Simulation summary

Q: What does r2SCAN meta-GGA give for Ru on Al's site in α-Al2O3 [R-3c] (net spin 1 μB at charge -4 and 0 μB at charge -5) (remark: one charge is never the lowest (negative U); an unsure charge correction; such values missed their lab check)?
A: The relaxation energy in charge state -4, from the equilibrium geometry of charge state -5 is 1.29 eV, the Huang–Rhys factor for lattice relaxation after the charge-state change -5 → -4, evaluated in charge state -4 is 23, the effective phonon energy at charge -4, -4/-5 configuration coordinate is 47 meV, the relaxation energy in charge state -5, from the equilibrium geometry of charge state -4 is 1.29 eV, the Huang–Rhys factor for lattice relaxation after the charge-state change -4 → -5, evaluated in charge state -5 is 23 and the effective phonon energy at charge -5, -4/-5 configuration coordinate is 48 meV.

Task: estimate the LAK + Landauer transport result for RuAl (CsCl structure) Σ3 (112)[11̄0] STGB containing Cl substituted for Ru (4.59 solute atoms per nm²) (remark: the same calculation in r2SCAN missed its lab check on pure metals' clean boundaries; may not be converged).
Answer: increase in resistance-area product over the clean boundary 2.72 fΩ m², Sharvin-corrected specific resistance 3.42 fΩ m², mean probability of electron backscattering at the interface 82.3 % and Landauer conductance per unit area 0.2411 ×10¹⁵ S/m²

Q: What does transition-state theory on r2SCAN+rVV10 give for one CH4 molecule in densified amorphous SiO2 (remark: not checked against measurements; the glass is a bond-switching model; uncertain by an order of magnitude or more; a real film may be far more permeable)?
A: The log₁₀[P/(mol m⁻¹ s⁻¹ Pa⁻¹)] for the dilute gas at 25 °C, 5-cell median is -62.3, the log₁₀[P/(mol m⁻¹ s⁻¹ Pa⁻¹)] for the dilute gas at 200 °C, 5-cell median is -45.2, the log₁₀[P/(mol m⁻¹ s⁻¹ Pa⁻¹)] for the dilute gas at 400 °C, 5-cell median is -36.4 and the log₁₀[P/(mol m⁻¹ s⁻¹ Pa⁻¹)] for the dilute gas at 900 °C, 5-cell median is -27.5.

Q: What does ωB97M-V//PBE0-D3(BJ) give for gaseous RuOF (remark: a ground state's spin is unsure)?
A: The energy of the quartet relative to the doublet is 32.2 kJ/mol.

Q: What does r2SCAN+rVV10 give for rutile TiO2 with 4 Te for Ti in 8 formula units (one quasi-random cell, stress-free, space group P1) (remark: not checked against measurements; functionals give different forms of the rutile cell)?
A: The O weight at the valence band maximum (VBM) is 0.67, the Te weight at the valence band maximum (VBM) is 0.23, the Ti weight at the valence band maximum (VBM) is 0.10, the fraction of Ti character at the bottom of the conduction band is 0.85, the fraction of O character at the bottom of the conduction band is 0.10 and the fraction of Te character at the bottom of the conduction band is 0.05.

Task: estimate the DLPNO-CCSD(T)/CBS//B3LYP-D4 plus ωB97M-V/SMD solvation result for aqueous-phase silicon–oxygen bond cleavage by HF in hydrogen silsesquioxane modeled as the SiH₂(OH)–OSiH₃ cluster (3 further explicit waters, etchant at 1 mol/L, associative path) (remark: this method missed its lab check).
Answer: ΔG of the reactant complex vs. separated reactants (25 °C) 24.7 kJ mol⁻¹, ΔG(separated reactants → TS1) for Si-F formation with 2 H transfers at 25 °C 60.1 kJ mol⁻¹, free energy of intermediate 1 (adduct) at 25 °C with respect to the separated reactants 50.3 kJ mol⁻¹, relative free energy at 25 °C of the adduct formed as the second intermediate, with the sum of the isolated reactants set to zero 35.0 kJ mol⁻¹ and product-complex free energy at 25 °C, referenced to the free reactants 18.4 kJ mol⁻¹

Q: What does HISS give for single hydrogen atom at an oxygen vacancy site in amorphous In-Ga-Zn oxide, cation ratio In:Ga:Zn = 2:1:3 (mean over sites) (remark: a learned potential made the glass; not checked against measurements; leaves out levels buried in the valence band, so may be too shallow; some of its traps are shallow in r2SCAN, and may ionise in a larger cell)?
A: The occupied defect Kohn–Sham eigenvalue relative to the CBM, charge -1 is -1.13 eV.

Q: What does vdW-DF2 give for AlCl₃ adsorbed on the clean Ru(0001) surface (coverage 0.99 per nm², intact) (remark: the same calculation in r2SCAN+rVV10 missed its lab check; counts from the monomer, though the vapour can be largely dimers; at best metastable, as a reacted form is lower in r2SCAN+rVV10)?
A: The adsorption energy, negative when adsorption is favourable is -1.53 eV.

Task: estimate the DFT-LDA result for Ti-doped tetragonal HfO₂ (P42/nmc) with 6.25% of the cation sites substituted (stress-free, one quasi-random Hf30Ti2O64 cell) (remark: not checked against measurements; the tetragonal cell is distorted, and is tetragonal only on average; the cell is held, and may deform if free).
Answer: mean optical dielectric constant 5.28

Q: What does RPBE on rescaled PBEsol geometries give for an isolated 1.2 nm thick (110) slab of CoAl [Pm3̄m] (6 atomic layers, with 8.9 N atoms/nm² adsorbed in an ordered layer on the top face, 300 K, current along [1-10]) (remark: not checked against measurements)?
A: The G_ball/W (ΔEF = -0.2 eV) is 6.27 G₀/nm, the G_ball/W (ΔEF = -0.1 eV) is 5.69 G₀/nm, the G_ball/W (ΔEF = +0.1 eV) is 5.82 G₀/nm and the G_ball/W (ΔEF = +0.2 eV) is 7.42 G₀/nm.

Task: estimate the r2SCAN meta-GGA result for an O atom (bonded to 1 In and 2 Ga; 3.35 Å from the defect) at interstitial H (charge +1; as a hydroxyl; nearest metals Ga at 2.4 Å, In at 2.7 Å, In at 2.8 Å, Ga at 2.9 Å and Zn at 3.0 Å) in amorphous multicomponent oxide with In, Ga and Zn cations in a mole ratio of 2:1:1 (remark: such values missed their lab check; a learned potential made the glass).
Answer: NQCC C_Q for ¹⁷O 6.11 MHz and EFG tensor asymmetry 0.54

Task: estimate the r2SCAN with spin–orbit coupling + Boltzmann transport with a constant mean free path result for TiPdSi [Pnma] (r2SCAN structure, axes b < a < c) (remark: the same calculation in r2SCAN missed its lab check).
Answer: 295 K Hall concentration (unsigned, from the mean Hall coefficient) 0.126 ×10²² cm⁻³ and μ_Hall/ℓ (T = 295 K, MFP ℓ in nm) 4.56 cm2/V·s

Q: What does scalar-relativistic ωB97M-V give for an isolated Y⁰–Tl⁰ atom pair (lowest electronic state found, head-on collision, by centre-of-mass energy) (remark: not checked against measurements)?
A: The minimum internuclear distance at a collision energy of 300 eV is 0.983 Å, the minimum internuclear distance at a collision energy of 1000 eV is 0.733 Å and the minimum internuclear distance at a collision energy of 3000 eV is 0.532 Å.

Q: What does r2SCAN meta-GGA give for an O atom (bonded to 2 In and 1 Ga; 2.40 Å from the defect) at interstitial H (charge -1; as H on metal; nearest metals In at 1.8 Å, In at 2.0 Å, Ga at 2.8 Å, In at 3.0 Å and Ga at 3.1 Å) in amorphous indium gallium oxide with an atomic In:Ga ratio of 3:1 (remark: not checked against measurements; a learned potential made the glass; usually not the lowest form at this charge; without the cell's charged background, about 0.2 eV higher per unit of positive charge; with the core hole its sign may differ)?
A: The O 1s binding energy shift in the initial-state approximation, relative to the O mean in the pristine film is -0.29 eV and the O 1s binding energy shift without final-state effects, relative to the same atom in the absence of the defect is -0.36 eV.

Q: What does rev-vdW-DF2//r2SCAN+rVV10 give for the reaction GaMe3 → C3H8Ga* + H* (by C-H scission; GaMe3 = trimethylgallium) at a full inhibitor layer of butanethiol (bound by BuSH → C4H9S* + ½ H2; 5.9 per nm²), less one molecule per cell, on bare Mo(110) (1.54 nm² cell) (remark: not checked against measurements; other bonds change too)?
A: The reaction energy from the separated reactants to the adsorbed products is -0.68 eV.

Q: What does RPBE give for Mo substituting for Si at the metastable form of the coincidence interface of tetragonal MoSi2(110) with O-terminated α-quartz SiO2(0001) (one antisite atom per 1.59 nm², matched at 9:7 surface cells, rotated by 19°, SiO2 strained by 4.4% and 4%) (remark: the same calculation in r2SCAN missed its lab check; an idealized interface, with no sites tried inside the SiO2; the partner has distorted; the clean interface may be only metastable; the conductor would break within itself first; the fracture surfaces are metastable; the bare oxygen-rich face may have a lower form)?
A: The Rice–Wang change in the work of separation per antisite atom on the MoSi₂ fracture surface (negative if embrittling) is -0.09 eV.